First-principles data

1. Si dangling bond (backed by two N and one O) with added H near the interface of Si4O5N2 on Si(001), 4.1 Å deep in a-Si4O5N2, measured from interface 1: HSE06 (remark: one site in one model; a lower structure may be missing; not checked against measurements) binding energy (positive if bound) relative to interstitial H 4.3 Å into the amorphous Si4O5N2 (Fermi level at the VBM of Si) 1.32 eV, binding energy (positive if bound) relative to interstitial H 4.3 Å into the amorphous Si4O5N2 (Fermi level at mid-gap of Si) 1.88 eV, binding energy (positive if bound) relative to interstitial H 4.3 Å into the amorphous Si4O5N2 (Fermi level at the CBM of Si) 1.50 eV